First-principles data

Q: What does optB88-vdW give for Ga1 N3 Zr4 in #194?
A: The density of electronic states g(E) within roughly 0.4 eV on either side of the Fermi level is 0.272 states/eV per atom.

Q: What does r2SCAN meta-GGA give for Au5SiSb in P4/mmm (remark: doubtful)?
A: The density of electronic states g(E) within roughly 0.4 eV on either side of the Fermi level is 0.265 states/eV per atom.

Task: estimate the HSE06 hybrid DFT result for a W_Pb center in lead(IV) oxide in #62 (1 in 8) (remark: doubtful: the cell isn't fully relaxed).
Answer: density of electronic states g(E) within roughly 0.4 eV on either side of the Fermi level 0.049 states/eV per atom

Task: estimate the HSE06 hybrid DFT result for a Cl_Te center in a sheet of P1 Sc2 Te2 (7.14% Cl).
Answer: density of electronic states g(E) within roughly 0.4 eV on either side of the Fermi level 0.298 states/eV per atom

Task: estimate the HSE06 hybrid DFT result for a v_As^0 center (next to 3 Al and 3 In) in Al1 As4 In3 in #166 (32-atom cell) (remark: doubtful).
Answer: density of electronic states g(E) within roughly 0.4 eV on either side of the Fermi level 0.309 states/eV per atom

Q: What does r2SCAN meta-GGA give for a neutral Mg vacancy (9-fold site) in BaMg5Ga2 in Immm (32-atom cell)?
A: The density of electronic states g(E) within roughly 0.4 eV on either side of the Fermi level is 0.414 states/eV per atom.

Task: estimate the DFT (PBEsol) result for Fe1 Mn2 V3 in #123.
Answer: density of electronic states g(E) within roughly 0.4 eV on either side of the Fermi level 0.903 states/eV per atom, spin polarisation near the Fermi level 17.78 % and largest single-site spin moment (m_max) 0.557 μB

Q: What does DFT (PBEsol) give for Hf2NiSi3 in Fmmm?
A: The density of electronic states g(E) within roughly 0.4 eV on either side of the Fermi level is 0.263 states/eV per atom.

Q: What does rVV10 give for an As_S center (site 6 of 8) in Mo1 S8 Ta2 W1 in #156 (1 in 32)?
A: The density of electronic states g(E) within roughly 0.4 eV on either side of the Fermi level is 0.442 states/eV per atom.

Q: What does r2SCAN meta-GGA give for a Zn_Ag center (site 2 of 2) in Ag3 Ga1 Mg4 in #123 (1 in 12) (remark: doubtful)?
A: The density of electronic states g(E) within roughly 0.4 eV on either side of the Fermi level is 0.312 states/eV per atom.

Task: estimate the r2SCAN meta-GGA result for Ag substituting for Pd (14-fold site) in Pd3Si in I-4 (8.33% Ag).
Answer: density of electronic states g(E) within roughly 0.4 eV on either side of the Fermi level 0.382 states/eV per atom

Task: estimate the r2SCAN+D3(BJ) result for a Hf_Zr center (site 1 of 3) in P2 Se4 Zr5 in #12 (1 in 15).
Answer: density of electronic states g(E) within roughly 0.4 eV on either side of the Fermi level 0.322 states/eV per atom

Task: estimate the WC result for Ca3 Ge4 Pt2 Rh2 in #71.
Answer: density of electronic states g(E) within roughly 0.4 eV on either side of the Fermi level 0.403 states/eV per atom

Task: estimate the DFT-LDA result for Ag3 Cu3 Sc4 in #38.
Answer: density of electronic states g(E) within roughly 0.4 eV on either side of the Fermi level 0.664 states/eV per atom and mixing enthalpy with respect to I4/mmm Sc2Ag3 and I4/mmm Sc2Cu3 24.56 meV per atom

Task: estimate the r2SCAN meta-GGA result for a Pd_Ag^0 center in Ag2 F6 Ga1 Pd1 in #2 (30-atom cell) (remark: doubtful: the average over energy may be far from the value at the Fermi level itself, and can even change the other way).
Answer: density of electronic states g(E) within roughly 0.4 eV on either side of the Fermi level 0.382 states/eV per atom

Task: estimate the DFT (PBEsol) result for a v_Si^0 center in Nb1 Si2 Ti2 in #127 (30-atom cell).
Answer: density of electronic states g(E) within roughly 0.4 eV on either side of the Fermi level 0.643 states/eV per atom

Task: estimate the r2SCAN meta-GGA result for Mo1 Si3 Ti4 in #65.
Answer: density of electronic states g(E) within roughly 0.4 eV on either side of the Fermi level 0.733 states/eV per atom

Q: What does r2SCAN meta-GGA give for a neutral Sc-on-Mn antisite in ScMnAl in Imma (36-atom cell)?
A: The density of electronic states g(E) within roughly 0.4 eV on either side of the Fermi level is 0.899 states/eV per atom, the spin polarisation near the Fermi level is -36.43 %, the total magnetic moment per cell is 25.24 μB and the largest single-site spin moment (m_max) is 3.079 μB.

Q: What does r2SCAN+SOC give for a v_In^0 center (site 1 of 2) in Ca1 In6 Sn1 in #123 (32-atom cell)?
A: The density of electronic states g(E) within roughly 0.4 eV on either side of the Fermi level is 0.428 states/eV per atom.

Task: estimate the N12 result for a neutral Ni-on-In antisite in YNi2In in P63/mmc (32-atom cell).
Answer: density of electronic states g(E) within roughly 0.4 eV on either side of the Fermi level 0.692 states/eV per atom

Task: estimate the HSE06 hybrid DFT result for a v_Ta^0 center (site 2 of 3) in C4 Nb3 Ta3 W2 in #156 (48-atom cell).
Answer: density of electronic states g(E) within roughly 0.4 eV on either side of the Fermi level 0.332 states/eV per atom

Q: What does r2SCAN+D3(BJ) give for Bi3 S4 in #12?
A: The density of electronic states g(E) within roughly 0.4 eV on either side of the Fermi level is 0.269 states/eV per atom.

Q: What does DFT (PBEsol) give for Y2PdAg in Fm-3m?
A: The density of electronic states g(E) within roughly 0.4 eV on either side of the Fermi level is 0.718 states/eV per atom.

Task: estimate the HSE06 hybrid DFT result for a v_Ni^0 center in Au1 Ga3 Ni4 in #123 (32-atom cell).
Answer: density of electronic states g(E) within roughly 0.4 eV on either side of the Fermi level 0.348 states/eV per atom